Simulation summary

Formula  Symmetry  Method  Remark  Wavenumber of the lowest-lying optical phonon at the Brillouin zone centre (negative if imaginary) [cm⁻¹]
K2CuO2  I4/mmm  DFT-PBEsol  -  88.55
CsYCdBr₆  P312, No. 149  DFT-PBEsol  -  27.14
Fe5Si  Cmmm  DFT (r2SCAN)  doubtful: it relaxed to a cell whose proportions differ from the given one's by over 8%  117.9
Pd₂AuSn₄  C2/m, No. 12  PET-OMat-S (machine-learned potential)  -  40.08
Nb₂V₂CN₃  P3m1, No. 156  DFT-PBEsol  -  102.5
V₃CrMn  Cmcm, No. 63  PET-OMat-S (machine-learned potential)  -  127.2
CrAsSe  P2₁3, No. 198  MACE-MPA-0 (machine-learned potential)  -  80.65
Hf₂PtSe₄Te₂  Cm, No. 8  rVV10  -  11.42
La2PdGe2  C2/m  DFT-PBEsol  -  28.49
BaCaSb  P4/nmm, No. 129  DFT-PBEsol  -  44.59
Mn2Co  I41/amd  DFT-PBEsol  not the ground state; doubtful  124.1
TaNbNi  Fmmm  DFT-PBEsol  -  82.04